Calculated properties

formula; symmetry; system; theory; remark; principal ⁴⁷Ti hyperfine value (smallest in size) [MHz]; principal ⁴⁷Ti hyperfine value (middle in size) [MHz]; principal ⁴⁷Ti hyperfine value (largest in size) [MHz]; core-polarization part of the isotropic ⁴⁷Ti hyperfine coupling [MHz]
rutile TiO2; P42/mnm; interstitial H next to interstitial H, charge +1, spin 1/2, about C1 symmetry, nucleus: Ti with 6 O at 1.99 to 2.04 Å, with the most spin; HSE06; "hardly checked against measurements for such a metal; this charge is never the stable one; much of the isotropic part may be the PAW potential's error; the orbital term is left out, and may be large"; 11.2; 21.6; 56.1; 47.5
tetragonal STO; I4/mcm; Cu-for-Ti substitution (CuTi), charge -1, spin 1, about C1 symmetry, nucleus: Ti with 6 O at 1.87 to 2.04 Å, 3.85 Å from the atom with the most spin, mean of 3 alike; HSE06; "hardly checked against measurements for such a metal; some of the distortion may be the host's own"; -4.18; -4.23; -6.41; 0.31